Simulation summary

Calculations on Heusler TiCu2Al with r2SCAN yield a density of states within about 0.2 eV of the Fermi energy of 0.409 states/eV per atom and a mean magnitude of the group velocity on the Fermi surface of 5.162 10⁵ m/s.

With LAK, we obtain for ordered In0.5Ga0.5As0.5P1.5 (P3m1, #156) a density of states within about 0.2 eV of the Fermi energy of 0.112 states/eV per atom.

With LDA, we obtain for CuRu3 (P-6m2, #187) (with the lattice vectors of MoRu3) a density of states within about 0.2 eV of the Fermi energy of 0.727 states/eV per atom and a mean magnitude of the group velocity on the Fermi surface of 5.144 10⁵ m/s.

Calculations on cubic ZrN (at 2.5 GPa) with LDA yield a density of states within about 0.2 eV of the Fermi energy of 0.321 states/eV per atom and a mean magnitude of the group velocity on the Fermi surface of 10.49 10⁵ m/s.

Calculations on Ru2RhPt (I4/mmm, #139) with LDA yield a density of states within about 0.2 eV of the Fermi energy of 1.202 states/eV per atom and a mean magnitude of the group velocity on the Fermi surface of 4.955 10⁵ m/s.

With r2SCAN, we obtain for SrAlSi (P-6m2, #187) a density of states within about 0.2 eV of the Fermi energy of 0.386 states/eV per atom, a mean magnitude of the group velocity on the Fermi surface of 6.009 10⁵ m/s, a Drude ħω_p (rms average over x, y and z) of 3.996 eV, an intraband plasma energy for polarisation parallel to the basal plane of 4.322 eV, a Drude plasma energy ħω_p along the c axis of 3.249 eV and a direction-averaged resistivity scaling figure of merit (ρ0λ) of 19.77 10⁻¹⁶ Ω m².

Calculations on B3AlP4 (P3m1, #156) with PBEsol yield a density of states within about 0.2 eV of the Fermi energy of 0.138 states/eV per atom, a G_VRH of 89.04 GPa, an aggregate Young's modulus Y (VRH) of 216.4 GPa, a second-order elastic constant C11 of 231.3 GPa, a second-order elastic constant C12 of 53.62 GPa and a second-order elastic constant C13 of 56.61 GPa.

Calculations on NiAs-type SnCu (uniaxial [0001] strain of +1%) with PW91 yield a density of states within about 0.2 eV of the Fermi energy of 0.342 states/eV per atom, a mean magnitude of the group velocity on the Fermi surface of 11.62 10⁵ m/s, a strain energy of 0.648 meV/atom and a tension-positive uniaxial stress of 1.090 GPa.

With PBEsol, we obtain for MoPt2-type VPt2 (Immm, #71) a density of states within about 0.2 eV of the Fermi energy of 0.680 states/eV per atom, a mean magnitude of the group velocity on the Fermi surface of 4.671 10⁵ m/s, a G_VRH of 133.3 GPa, an aggregate Young's modulus Y (VRH) of 345.1 GPa, a Voigt-Reuss-Hill Poisson ratio ν_VRH of 0.295 and a longitudinal acoustic velocity (polycrystalline average) of 5.154 km/s.

With RPBE, we obtain for TiNi2Pt (Fm-3m, #225) a density of states within about 0.2 eV of the Fermi energy of 0.774 states/eV per atom and a mean magnitude of the group velocity on the Fermi surface of 2.597 10⁵ m/s.

Calculations on TaWMo2 (Fm-3m, #225) with PBE yield a density of states within about 0.2 eV of the Fermi energy of 0.464 states/eV per atom and a mean magnitude of the group velocity on the Fermi surface of 7.175 10⁵ m/s.

With WC, we obtain for hcp Ag (P63/mmc) a density of states within about 0.2 eV of the Fermi energy of 0.272 states/eV per atom, a mean magnitude of the group velocity on the Fermi surface of 13.25 10⁵ m/s, a Drude ħω_p (rms average over x, y and z) of 9.177 eV, an intraband plasma energy for polarisation parallel to the basal plane of 9.191 eV, a Drude plasma energy ħω_p along the c axis of 9.149 eV and a direction-averaged resistivity scaling figure of merit (ρ0λ) of 8.300 10⁻¹⁶ Ω m². When Ag (Fm-3m) is measured, the plasma energy is 9.02 eV (Drude fit to optical data) and the plasma energy is 9.2 eV (optical constants).

With PBE, we obtain for ordered Ta0.5Nb0.5Al (Fm-3m, #225) (with the lattice vectors of TaNbMo2) a density of states within about 0.2 eV of the Fermi energy of 1.055 states/eV per atom and a mean magnitude of the group velocity on the Fermi surface of 3.965 10⁵ m/s.

Calculations on MoSiAs (P4/nmm, #129) with PBEsol yield a density of states within about 0.2 eV of the Fermi energy of 0.571 states/eV per atom, a G_VRH of 90.07 GPa, an aggregate Young's modulus Y (VRH) of 231.2 GPa, a second-order elastic constant C11 of 250.8 GPa, a second-order elastic constant C12 of 154.4 GPa and a second-order elastic constant C13 of 120.7 GPa.

With r2SCAN, we obtain for rutile IrO2 a density of states within about 0.2 eV of the Fermi energy of 0.491 states/eV per atom.

Calculations on Ru3Ir (P-6m2) with r2SCAN yield a density of states within about 0.2 eV of the Fermi energy of 0.737 states/eV per atom, a mean magnitude of the group velocity on the Fermi surface of 6.261 10⁵ m/s, a Drude ħω_p (rms average over x, y and z) of 8.046 eV, an intraband plasma energy for polarisation parallel to the basal plane of 8.418 eV, a Drude plasma energy ħω_p along the c axis of 7.246 eV and a direction-averaged resistivity scaling figure of merit (ρ0λ) of 5.313 10⁻¹⁶ Ω m².

Calculations on full-Heusler LuPd2Sn with PBEsol yield a density of states within about 0.2 eV of the Fermi energy of 0.438 states/eV per atom, a mean magnitude of the group velocity on the Fermi surface of 5.716 10⁵ m/s, a G_VRH of 31.87 GPa, an aggregate Young's modulus Y (VRH) of 88.55 GPa, a second-order elastic constant C11 of 155.4 GPa and a second-order elastic constant C12 of 121.6 GPa.

Calculations on MoGeSi (Fdd2, #43) with r2SCAN (remark: doubtful) yield a density of states within about 0.2 eV of the Fermi energy of 0.195 states/eV per atom.

With PBEsol, we obtain for HfTaN2 (P-6m2) a density of states within about 0.2 eV of the Fermi energy of 0.321 states/eV per atom, a mean magnitude of the group velocity on the Fermi surface of 4.999 10⁵ m/s, a Drude ħω_p (rms average over x, y and z) of 4.537 eV, an intraband plasma energy for polarisation parallel to the basal plane of 3.693 eV, a Drude plasma energy ħω_p along the c axis of 5.871 eV and a direction-averaged resistivity scaling figure of merit (ρ0λ) of 12.98 10⁻¹⁶ Ω m².

With optB88-vdW, we obtain for LaAu2B2 (I4/mmm, #139) (with the lattice vectors of LaCo2B2) a density of states within about 0.2 eV of the Fermi energy of 0.453 states/eV per atom.

Calculations on ZrVGe2 (P4/mmm, #123) with r2SCAN yield a density of states within about 0.2 eV of the Fermi energy of 0.434 states/eV per atom, a mean magnitude of the group velocity on the Fermi surface of 3.087 10⁵ m/s, a spin polarisation in the vicinity of the Fermi level of 48.49 % and a maximum local spin moment of 1.404 Bohr magnetons.

With PBEsol, we obtain for NbC (P-6m2, #187) (with the lattice vectors of MoC) a density of states within about 0.2 eV of the Fermi energy of 0.670 states/eV per atom, a mean magnitude of the group velocity on the Fermi surface of 4.372 10⁵ m/s, a Drude ħω_p (rms average over x, y and z) of 6.142 eV, an intraband plasma energy for polarisation parallel to the basal plane of 6.088 eV, a Drude plasma energy ħω_p along the c axis of 6.248 eV and a direction-averaged resistivity scaling figure of merit (ρ0λ) of 6.515 10⁻¹⁶ Ω m².

With LDA, we obtain for NiH (Fm-3m) a density of states within about 0.2 eV of the Fermi energy of 0.386 states/eV per atom and a mean magnitude of the group velocity on the Fermi surface of 4.377 10⁵ m/s.

With PBE, we obtain for TiNbCN (Pmm2, #25) a density of states within about 0.2 eV of the Fermi energy of 0.798 states/eV per atom and a mean magnitude of the group velocity on the Fermi surface of 2.486 10⁵ m/s.